Al4Ga5 (space group I4/mmm) | r²SCAN | formation energy per atom: 0.10 eV atom⁻¹
Ag2GaLa (space group Amm2) | r²SCAN | formation energy per atom: -0.39 eV atom⁻¹
Ba2Cu3F10 (space group C2/m) | r2SCAN+U | formation energy per atom: -2.81 eV atom⁻¹
FeIr4Zn2Zr (space group P4/mmm) | r²SCAN | formation energy per atom: -0.49 eV atom⁻¹
Ag2Ba5P (space group C2/c) | r²SCAN | formation energy per atom: -0.47 eV atom⁻¹
CeLa2Rb3S6 (space group C2/m) | r2SCAN+rVV10 | formation energy per atom: -2.17 eV atom⁻¹
Cu3Fe4MgO12 (space group Im-3) | r2SCAN+U | formation energy per atom: -1.27 eV atom⁻¹
Au11Ba (space group I4_1/amd) | r²SCAN | formation energy per atom: -0.23 eV atom⁻¹
α-Ba2F8Zr | r²SCAN | formation energy per atom: -4.22 eV atom⁻¹
La2WTe6O18 (space group P3c1) | r2SCAN+rVV10 | formation energy per atom: -1.88 eV atom⁻¹
GaCrTe3 (space group P21/m) | r2SCAN+rVV10 | formation energy per atom: -0.36 eV atom⁻¹
Lu3CdN (space group Pm-3m) | r²SCAN | formation energy per atom: -1.00 eV atom⁻¹
AcCoF6 (space group C2/m) | r2SCAN+U | formation energy per atom: -3.35 eV atom⁻¹
At2Eu2S (space group R-3m) | r2SCAN+rVV10 | formation energy per atom: -1.90 eV atom⁻¹
GaMg4Pd (space group I422) | r²SCAN | formation energy per atom: -0.36 eV atom⁻¹
Br9CuMn2Rb3 (space group P-3m1) | r2SCAN+U+rVV10 | formation energy per atom: -1.39 eV atom⁻¹